{"formula": "HfCp2Cl2 adsorbed on bare Mo(110)", "case": "0.89 intact molecules per nm²", "xc": "r2SCAN+rVV10", "remark": "at best metastable, as a reacted form is lower in r2SCAN+rVV10", "net atoms-in-molecules (Bader) charge on the adsorbate [e]": -0.58, "adsorbate-induced work-function shift, Δφ [eV]": -1.72}